sodium yttrium sulfide (NaYS2) in R-3m by GGA-PBE → hole eff. mass (directional harmonic avg.) 0.581 m0
NbBiSr2O6 in I4/m by GGA-PBEsol → hole eff. mass (directional harmonic avg.) 0.417 m0
tetragonal perovskite BTO, -2.4% biaxial strain in the (110) plane by GGA-PBEsol → hole eff. mass (directional harmonic avg.) 1.159 m0
Hf2BiKO6 in Amm2 by GGA-PBEsol → hole eff. mass (directional harmonic avg.) 1.711 m0
ordered Ba0.25Sr0.25Ca0.5TiO3 in I4/mmm, +3% biaxial strain in the (001) plane, other dimensions held by GGA-PBE (remark: doubtful) → hole eff. mass (directional harmonic avg.) 1.268 m0, E_strained − E_unstrained 25.38 meV atom⁻¹
cesium hexachlorotitanate (Cs2TiCl6) in Fm-3m, at 2 GPa by r²SCAN (remark: doubtful) → hole eff. mass (directional harmonic avg.) 1.679 m0
Ba2ZnWO6 in Fm-3m, -1.2% uniaxial strain along [110] by GGA-PBEsol (remark: doubtful) → hole eff. mass (directional harmonic avg.) 0.785 m0
ZrHf2SiO8 in Cmmm, on the lattice of Hf2ZrTiO8 by GGA-PBEsol → hole eff. mass (directional harmonic avg.) 2.355 m0
HfGe2Si3N8 in Pm, +0.8% biaxial strain in the (100) plane by GGA-PBEsol (remark: doubtful) → hole eff. mass (directional harmonic avg.) 1.472 m0
ZnPbSSe in P6_3mc by r²SCAN → hole eff. mass (directional harmonic avg.) 0.525 m0
BiLiK2Cl6 in P4/mmm by r²SCAN → hole eff. mass (directional harmonic avg.) 0.234 m0
AlCl3 in C2/m, +2.4% biaxial strain in the (001) plane, other dimensions held by PBE+D3 → hole eff. mass (directional harmonic avg.) 1.711 m0, E_strained − E_unstrained 7.674 meV atom⁻¹, mean in-plane stress (negative in compression) 2.153 GPa